Computed values

Mg7MnO8 in P4/mmm by DFT (r2SCAN) -> max. atomic spin moment m<sub>s</sub> 4.500 μB, median energy of optical transitions 11.92 eV
W2VTe4Se2 in P3m1 by DFT (LDA) -> max. atomic spin moment m<sub>s</sub> 0.630 μB
Mg<sub>4</sub>MnSe<sub>4</sub>Te in I-4, tetragonal by TM -> max. atomic spin moment m<sub>s</sub> 4.346 μB
GdKSe<sub>2</sub> in R-3m, rhombohedral, at the lattice parameters of GdTlSe<sub>2</sub> by B3PW91 -> max. atomic spin moment m<sub>s</sub> 6.859 μB